crystal, space group, method, remark, CBM effective mass [m_e]
GaIn2P3, "Cmc21, no. 36", LDA, -, 0.05
Tl7InS4, P3m1, SCAN+rVV10, -, 0.22
AlAs3In5P3, "P3m1, no. 156", r2SCAN+rVV10, -, 0.06
O4TeZn, "P2/c, no. 13", r2SCAN, -, 0.27
KNbO6Sc2, "R3, no. 146", OFR2, doubtful, 3.21
Hg2MgS4Zn, "R3m, no. 160", HISS, -, 0.17
Cu2MgO4, "Pmna, no. 53", r2SCAN, -, 1.22
Br5Na3Tl2, "C2/m, no. 12", HSEsol, doubtful, 0.76
C2KO2, "C2/m, no. 12", TASK, doubtful, 4.79
Ga2LiNaS4, "I-4, no. 82", GAM, -, 0.36
Ag2AlBS4, I-4, vdW-DF-cx, -, 0.23
ordered Sn0.5Si0.5O2, "C2221, no. 20", PBEsol, -, 0.54